Compound & System & Method & Remark & Result \\
\hline
amorphous HfO2 with 6.7 OH per nm² & Cl atom (bonded to Hf of the surface) of reacted SiMe2Cl2 (split into C2H6ClSi (on O) and Cl (on Hf)), coverage 0.84 per nm² & r²SCAN+rVV10 & one small patch, and a learned potential made the glass; other products may be lower & Cl–Hf bond length to the surface 2.53 Å; height along the surface normal, measured from the adsorbate-free slab's topmost heavy atom 0.8 Å \\
bare GaN(10-10) & Cl atom (bonded to Hf, and to Ga of the surface; one of 4 alike) of intact adsorbed HfCl4, coverage 1.01 per nm² & r²SCAN+rVV10 & - & bond length d(Cl-Hf) 2.58 Å; Cl–Ga bond length to the surface 2.44 Å; height along the surface normal, measured from the adsorbate-free slab's topmost heavy atom 2.1 Å \\